Formula  Space group  Case  Theory  Result
Nb6C3N  R3  -  MS-PBEl  mean density of states in a window of roughly ±0.4 eV centred on E_F 0.431 states/eV per atom
Pd7Ni5  -  (100) film, about 11 Å thick, with Co for the outermost Ni  HSE06 hybrid DFT  calculated VBM–CBM gap 0.00 eV